Computed values

* W2MoS6, neutral Vac_S (next to 3 W) in a sheet, supercell of 27 atoms: PBEsol height between the outermost atoms 3.235 Å, mean outward shift of the defect site's first shell of neighbours -0.030 Å, largest shift of a host atom 0.074 Å
* ordered W0.5Mo0.5S2, Bi_Mo in a sheet, dopant: Bi, 25%: PBEsol height between the outermost atoms 3.162 Å, mean distance from the doped site to its 6 nearest neighbours 2.687 Å, change in area per atom 7.341 %
* NdLaTe6, neutral Vac_Te (next to 2 Nd and 4 Te) in a sheet, supercell of 32 atoms: PBEsol height between the outermost atoms 9.303 Å, mean outward shift of the defect site's first shell of neighbours 0.038 Å, largest shift of a host atom 0.077 Å
* brucite (MgH2O2), 2D form, 1 ML: PBE+D3(BJ) height between the outermost atoms 4.006 Å, lattice constant a 3.159 Å
* titanium(III) chloride, Sn_Ti in a sheet, dopant: Sn, 12.5%: PBE height between the outermost atoms 2.875 Å, mean distance from the doped site to its 6 nearest neighbours 2.752 Å, change in area per atom 5.522 %
* HfNBr, neutral Br vacancy in a sheet, 24-atom cell: PBEsol height between the outermost atoms 5.831 Å, mean outward shift of the defect site's first shell of neighbours 0.061 Å, largest shift of a host atom 0.117 Å
* BiSbTe3, neutral Te vacancy (next to 3 Bi and 3 Sb) in a sheet, 35-atom cell: PBE height between the outermost atoms 7.663 Å, mean outward shift of the defect site's first shell of neighbours -0.056 Å, largest shift of a host atom 0.377 Å
* HfTiS4 in P2/m, sheet, 2 layers: PBE+D3(BJ) height between the outermost atoms 8.596 Å, mean spacing of the layers 5.670 Å
* molybdenum disulphide, neutral Mo_S in a sheet, supercell of 36 atoms: PBE height between the outermost atoms 3.539 Å, mean outward shift of the defect site's first shell of neighbours 0.035 Å, largest shift of a host atom 0.122 Å
* tungsten diselenide, Nb_W in a sheet, dopant: Nb, 14.3%: r2SCAN height between the outermost atoms 3.328 Å, mean distance from the doped site to its 6 nearest neighbours 2.582 Å, change in area per atom 1.547 %
* ordered SiAs0.5P0.5, Ge_As (site 2 of 3) in a sheet, dopant: Ge, 16.7%: PBE height between the outermost atoms 4.820 Å, change in area per atom -1.174 %
* CaH2O2 in P-3m1, 2D form, 3-layer-thick film: PBE+D3(BJ) height between the outermost atoms 13.78 Å, mean spacing of the layers 4.770 Å
* hafnium diselenide, neutral Vac_Se in a sheet, supercell of 36 atoms: PBEsol height between the outermost atoms 3.368 Å, mean outward shift of the defect site's first shell of neighbours 0.389 Å, largest shift of a host atom 0.390 Å
* Sb2Se2Te, As_Te in a sheet, dopant: As, 14.3%: PBE height between the outermost atoms 7.236 Å, mean distance from the doped site to its 6 nearest neighbours 2.979 Å, change in area per atom -0.832 %
* stannous oxide, In_Sn in a sheet, dopant: In, 12.5%: PBEsol height between the outermost atoms 2.379 Å, mean distance from the doped site to its 4 nearest neighbours 2.219 Å, change in area per atom 1.124 %
* WMoS2Te2, vanadium-on-Mo substitution in a sheet, 25% V-doped, at an in-plane biaxial strain of +2.4%: PBEsol height between the outermost atoms 3.628 Å, mean distance from the doped site to its 6 nearest neighbours 2.489 Å, change in area per atom 0.000 %
* lithium hydroxide, neutral Vac_H in a sheet, supercell of 24 atoms: PBE height between the outermost atoms 3.630 Å, mean outward shift of the defect site's first shell of neighbours 0.158 Å, largest shift of a host atom 0.158 Å
* Sn2GeS2Se4, As substituting for Se (site 1 of 4) in a sheet, 12.5% As: PBEsol height between the outermost atoms 3.453 Å, mean distance from the doped site to its 3 nearest neighbours 2.437 Å, change in area per atom 1.807 %
* tin(IV) selenide, neutral Sn_Se in a sheet, +0.5% in-plane biaxial strain, 36-atom supercell: PBE height between the outermost atoms 4.044 Å, mean outward shift of the defect site's first shell of neighbours 0.185 Å, largest shift of a host atom 0.722 Å
* H3OF in Pnma, 2D form, 1 ML: PBE+D3(BJ) height between the outermost atoms 1.780 Å, lattice constant a 4.125 Å, lattice constant b 6.764 Å
* GeSb2SeTe3, neutral Vac_Ge in a sheet, supercell of 28 atoms: PBEsol height between the outermost atoms 10.51 Å, mean outward shift of the defect site's first shell of neighbours -0.321 Å, largest shift of a host atom 0.329 Å
* BiSb3Te4Se2, neutral Vac_Sb (next to 3 Se and 3 Te) in a sheet, supercell of 20 atoms: PBE height between the outermost atoms 7.479 Å, mean outward shift of the defect site's first shell of neighbours 0.097 Å, largest shift of a host atom 0.304 Å
* InGaSSe, neutral Vac_Se in a sheet, supercell of 36 atoms: r2SCAN height between the outermost atoms 5.199 Å, mean outward shift of the defect site's first shell of neighbours -0.234 Å, largest shift of a host atom 0.279 Å
* Hf2ZrTiS8, neutral S vacancy (next to 2 Hf and 1 Ti) in a sheet, 36-atom cell: PBEsol height between the outermost atoms 3.149 Å, mean outward shift of the defect site's first shell of neighbours 0.351 Å, largest shift of a host atom 0.371 Å